Simulation summary

compound & space group & theory & remark & RuAl–RuSi mixing energy (Pm-3m endmembers as reference) [meV/atom] \\
\hline
Ru3Al2Si & P-3m1 & LAK & doubtful: it includes the strain energy of another functional's geometry & -67.43 \\